Compound & Symmetry & Theory & Remark & Result \\
\hline
orthorhombic CoZnGa & Pmmm & r2SCAN & - & field gradient Vzz (Co) 3.98 ×10²¹ V/m²; field gradient's asymmetry (Co) 0.17; quadrupole coupling size (Co) 40.4 MHz; highest NQR line (Co) 8.64 MHz; field gradient Vzz (Zn) 10.8 ×10²¹ V/m²; field gradient's asymmetry (Zn) 0.59 \\
tetragonal Ac₃I₂O₁₀ & I4/mmm & r2SCAN & - & formation energy -2.15 eV/atom \\
rhombohedral Cs₃CePm₃S₈ & R3̄m & HSE06 & 4f levels left out & calculated band gap 2.48 eV \\
tetragonal La₂Pd₄GaAs₃ & P4̄m2 & HSE06 & - & calculated band gap 0.00 eV \\
rhombohedral La₂MgIrO₆ & R3̄ & r2SCAN & - & mean Bader basin volume (La) 17.6 Å³; mean Bader basin volume (Mg) 4.3 Å³; mean Bader basin volume (Ir) 11.7 Å³; mean Bader basin volume (O) 12.0 Å³ \\
tetragonal PrIr₄B₄ & P4₂/n & r2SCAN & - & absorption of a small sphere in water (400 to 700 nm) 12 μm²/μm³; absorption of a small sphere in water (700 to 1350 nm) 4.8 μm²/μm³ \\
orthorhombic ScHf₃Co₄ & Pmmm & r2SCAN & - & sizes of spin moments (with spin-orbit coupling, Sc) 0.25 μB; sizes of spin moments (with spin-orbit coupling, Hf) 0.21 μB; sizes of spin moments (with spin-orbit coupling, Co) 1.34 μB; net spin moment (with spin-orbit coupling) 3.15 μB per formula unit \\
K2AgNbS4 & Fddd & r²SCAN+rVV10 & - & electron density of states mass 4.2 m_e; effective density of conduction states at 300 K 2.2e+20 per cm³; distance to the next conduction band 0.00 eV; hole mass 1.6 m_e; hole density of states mass 2.6 m_e; effective density of valence states at 300 K 1.1e+20 per cm³ \\
triclinic Ni₉O₁₀ & P1̄ & r²SCAN+U & - & elastic constant (C11) 320 GPa; elastic constant (C12) 131 GPa; elastic constant (C13) 120 GPa; elastic constant (C22) 340 GPa; elastic constant (C23) 116 GPa; elastic constant (C33) 309 GPa \\
Rh2Cd5 & Pbam & r2SCAN & - & calculated band gap 0.00 eV \\
Y2CuTiS5 & Cmc21 & r2SCAN & - & elastic constant (C11) 178 GPa; elastic constant (C12) 52.4 GPa; elastic constant (C13) 58.9 GPa; elastic constant (C22) 150 GPa; elastic constant (C23) 60.8 GPa; elastic constant (C33) 143 GPa \\
C18H16Cl2N4O2S2 & P-1 & r²SCAN+rVV10 & - & electron density of states mass 4.4 m_e; effective density of conduction states at 300 K 2.3e+20 per cm³; distance to the next conduction band 0.30 eV; hole mass 7.5 m_e; hole density of states mass 8.4 m_e; effective density of valence states at 300 K 6.1e+20 per cm³ \\
tetragonal ScTa₂Ru₃ & P4/mmm & r2SCAN & - & log moment slope with log volume 6.93; hydrostatic bulk modulus 217 GPa \\
tetragonal BaTeO₄ & I4₁/a & r2SCAN & - & calculated least direct gap with spin-orbit coupling 3.42 eV \\
triclinic NaAgZr₂F₁₁ & P1̄ & r2SCAN & - & electron effective mass 16.00 m_e \\
Tl2UO4 & I4/mmm & r2SCAN & - & hole mass (in the ab plane) 1.5 m_e; hole mass (along c) 0.30 m_e \\
tetragonal Y₃NiRu₂ & P4/mmm & r2SCAN & - & elastic constant (C11) 204 GPa; elastic constant (C12) 60.9 GPa; elastic constant (C13) 62.9 GPa; elastic constant (C33) 190 GPa; elastic constant (C44) 38.3 GPa; elastic constant (C66) 39.9 GPa \\
rhombohedral Rb₃Y₃NbS₈ & R3̄m & HSE06 & - & calculated least direct gap 1.44 eV \\
Ca3GeSi2O9 & P-1 & r2SCAN & - & formation energy -3.02 eV/atom \\
cubic CuGaAl & F4̄3m & r2SCAN & - & unscreened plasma energy of free electrons 8.41 eV; lowest plasmon 15.08 eV; plasmonic quality −ε1/ε2 at 633 nm 0.01; sunlight absorbed by an opaque piece 28 %; daylight through a 10 nm film 32 %; mean interband ε2 from 800 to 2500 nm 11 \\
tetragonal Sc₂CuAl₉ & P4/mmm & r2SCAN & - & nearest neighbours (Al–Al) 2.73 Å; nearest neighbours (Cu–Al) 2.73 Å; nearest neighbours (Sc–Al) 2.85 Å \\
monoclinic Zr₂Ir₂Ge & C2/c & r2SCAN & - & unscreened plasma energy of free electrons 2.53 eV; least unscreened plasma energy over polarisations 1.95 eV; lowest plasmon 18.81 eV; sunlight absorbed by an opaque piece 44 %; daylight through a 10 nm film 22 %; width of hyperbolic range 0.00 eV \\
tetragonal Hf₂TiPtN & P4/mmm & r2SCAN & - & electrons per atom (filled shells, N 2p) 4.1; band centre from the Fermi level (filled shells, N 2p) -5.70 eV \\
monoclinic Sc₂NiCu₆ & C2/m & r2SCAN & - & quadrupole coupling size (Ni) 24.2 MHz; highest NQR line (Ni) 12.1 MHz \\
monoclinic NiFe₂Se₄ & C2/m & r2SCAN & - & log moment slope with log volume 1.23; hydrostatic bulk modulus 48.3 GPa \\
orthorhombic BaMnO₂Se & Cmcm & r2SCAN & - & bulk modulus 53 GPa \\
tetragonal Ca₅Bi₃O & I4/mcm & r²SCAN+rVV10 & - & elastic constant (C11) 78.0 GPa; elastic constant (C12) 19.3 GPa; elastic constant (C13) 27.3 GPa; elastic constant (C33) 72.8 GPa; elastic constant (C44) 36.4 GPa; elastic constant (C66) 4.1 GPa \\
C14H14CoN8O2 & P21/c & r²SCAN+rVV10 & - & electron mass (along b) 4.2 m_e; electron mass (at 3° from c) 5.8 m_e; electron mass (at 3° from the normal to the bc plane) 8.3 m_e \\
orthorhombic Ba₂SrPd₂ & Immm & r2SCAN & - & volume 35.4 Å³/atom \\
monoclinic HfTi₂Ni₂Pd₂As₄ & Pm & r2SCAN & - & mean Bader basin volume (Hf) 13.2 Å³; mean Bader basin volume (Ti) 10.5 Å³; mean Bader basin volume (Ni) 12.7 Å³; mean Bader basin volume (Pd) 18.3 Å³; mean Bader basin volume (As) 20.2 Å³ \\
tetragonal ZrNbAl₆ & P4/mmm & r2SCAN & - & interband ε2 (3 eV) 25; interband ε2 (5 eV) 15 \\
monoclinic SrIr₂In₂ & P2₁/m & r2SCAN & - & interband ε2 (0.5 eV) 51; interband ε2 (0.75 eV) 39; interband ε2 (1 eV) 37; interband ε2 (1.25 eV) 34; interband ε2 (1.5 eV) 29; interband ε2 (2 eV) 19 \\